Calculated properties

Task: estimate the r²SCAN result for Ca2ZnNBi in P21/m, monoclinic.
Answer: lattice parameter a 6.973 Å, unit cell dimension b 4.069 Å, unit cell dimension c 8.404 Å, calculated density 5.409 g/cm^3, average nearest-neighbor distance 2.256 Å and ∠(a, c) of the conventional cell 108.4 deg

Task: estimate the GGA-PBEsol result for CoAg3Ti3Al in C222, orthorhombic.
Answer: N(E) within ~0.4 eV of EF 1.011 states/eV per atom, spin polarization around the Fermi energy 5.76 %, maximum spin magnetic moment on a single atom 0.658 μB and E_mix (ref. CoAg3Al4 and CoAg3Ti4, both C222) -29.25 meV/atom